{"formula": "Pt6Ge2Si", "sg": "P-6", "xc": "DFT-PBEsol", "elastic constant C33 [GPa]": 226.1, "elastic constant C44 [GPa]": 84.03, "Poisson's ratio (Hill average)": 0.412, "longitudinal speed of sound in a polycrystal [km/s]": 4.012, "transverse speed of sound in a polycrystal [km/s]": 1.552, "elastic Debye temperature [K]": 212.6}
{"formula": "BiTh2N2", "sg": "I4/mmm", "xc": "DFT-PBEsol", "elastic constant C33 [GPa]": 94.19, "elastic constant C44 [GPa]": 25.84, "Poisson's ratio (Hill average)": 0.269, "longitudinal speed of sound in a polycrystal [km/s]": 3.546, "transverse speed of sound in a polycrystal [km/s]": 1.992, "elastic Debye temperature [K]": 233.6}